Computed values

| Crystal | Space group | Method | Result |
|---|---|---|---|
| NiCoF6 | P21/c | r2SCAN+U | site magnetic moment (max.) 3.09 μB; magnetisation μ0M 0.00 T |
| Cs3Co4O8 | P-4 | r2SCAN+U | site magnetic moment (max.) 2.91 μB; magnetisation μ0M 0.04 T; E(lowest non-FM order) − E(FM) -379.4 meV per magnetic atom |
| LiUO3 | Cmcm | r2SCAN | site magnetic moment (max.) 0.90 μB; magnetisation μ0M 0.00 T; E(lowest non-FM order) − E(FM) -3 meV per magnetic atom |
| Mn2FePt4Ga | I4/mmm | r2SCAN | site magnetic moment (max.) 4.04 μB; magnetisation μ0M 0.00 T; magnitude of the spin polarization at the Fermi level 0.0 %; E(lowest non-FM order) − E(FM) -148 meV per magnetic atom |